Calculations on BaPt4Mg [F-43m] with rSCAN yield a computed energy gap of 0.00 eV.